Simulation summary

HSE06 predicts that rhombohedral As7 Hg6 Mo1 P7 (R3) has a computed band gap of 0.39 eV.
r2SCANh predicts that monoclinic Nb7 O40 Re1 Rh1 Ta7 (Cm) has a computed band gap of 1.75 eV.
HSE06 predicts that Ba8Hf3Ta4O24 (Cmmm) has a computed band gap of 4.29 eV.
r2SCAN predicts that L12 YPt3 (Pm-3m) has a computed band gap of 0.00 eV.